monoclinic Cd3HgZn2TeSe5 (Cm) / HSEsol / calculated electronic band gap: 1.12 eV
monoclinic Au5Sn (C2) / AM05 / calculated electronic band gap: 0.00 eV; vs measured: Au5Sn (R32): band gap 0 eV (a metal, no gap)